First-principles data

H in an interstitial position in α-calcium fluoride was studied in r2SCAN with HSE06 band edges, where its highest stable charge equals 1 e and its lowest stable charge equals -1 e.
Within DD-RSH-CAM, Mg in an interstitial position in wurtzite indium nitride (P63mc) (remark: a further charge may be stable; a lower state may be missing; this method missed its lab check) is found to have a highest stable charge of 2 e and a lowest stable charge of 0.00 e.
Within HSE, B in an interstitial position in zincblende gallium arsenide (F-43m) (remark: a lower state may be missing; a further charge may be stable; this method missed its lab check) is found to have a highest stable charge of 1 e and a lowest stable charge of -1 e.
Ru in an interstitial position in ζ-niobium pentoxide was studied in HSE (remark: a lower state may be missing; a charge may not be stable; a further charge may be stable; the carriers may be the host's own; this method missed its lab check), where its highest stable charge equals 6 e.
Cl on O's site in B-Ta2O5 (C2/c) (on the 4e site with 2 Ta neighbours at a mean 1.91 Å) was studied in DD-RSH-CAM (remark: a further charge may be stable; this method missed its lab check), where its highest stable charge equals 1 e and its lowest stable charge equals 0.00 e.
A Cr-on-C substitution in 4H-silicon carbide (at the 2a Wyckoff position with 4 Si nearest neighbours, average distance 1.89 Å) was studied in DD-RSH-CAM (remark: this method missed its lab check), where its highest stable charge equals 3 e.
Within r2SCAN with HSE06 band edges, a Sn-on-Ti substitution in anatase (titanium dioxide) is found to have a highest stable charge of 2 e and a lowest stable charge of 0.00 e.
Within DD-RSH-CAM, a Ta-on-Hf substitution in ordered Hf0.5Zr0.5O2 (P-1) (chemically ordered alloy) (remark: this method missed its lab check) is found to have a highest stable charge of 1 e.
Within r2SCAN+rVV10 with HSE06 band edges, Hf on Cd's site in wurtzite CdS (P63mc) (remark: a further charge may be stable) is found to have a highest stable charge of 2 e and a lowest stable charge of 0.00 e.
Within DD-RSH-CAM, As in an interstitial position in ferroelectric lithium niobate (remark: a lower state may be missing; the guest may have taken a host atom's site; this method missed its lab check) is found to have a highest stable charge of 5 e.
Within HSE, Co in an interstitial position in FeSi-type ruthenium monosilicide (P213) (remark: a lower state may be missing; a charge may not be stable; a further charge may be stable; this method missed its lab check) is found to have a highest stable charge of 1 e and a lowest stable charge of -2 e.
Within DD-RSH-CAM, H in an interstitial position in Aurivillius-phase strontium bismuth tantalate (Cmc21) (remark: a lower state may be missing; this method missed its lab check) is found to have a highest stable charge of 1 e and a lowest stable charge of -1 e.
Within HSE, Mo on Ga's site in wurtzite GaN (P63mc) (remark: a further charge may be stable) is found to have a highest stable charge of 3 e and a lowest stable charge of 0.00 e.
Within r2SCAN+rVV10 with HSE06 band edges, a Ti-on-In substitution in ordered In0.75Al0.25As (P-43m) (chemically ordered alloy) (remark: this method missed its lab check) is found to have a highest stable charge of 1 e and a lowest stable charge of 0.00 e.
Fe in an interstitial position in cubic boron arsenide was studied in r2SCAN with HSE06 band edges (remark: a lower state may be missing), where its highest stable charge equals 1 e and its lowest stable charge equals 0.00 e.
Within r2SCAN with HSE06 band edges, Co on Zr's site in monoclinic ZrO2 (P21/c) (remark: a charge may not be stable; the carriers may be the host's own; this method missed its lab check) is found to have a highest stable charge of 3 e.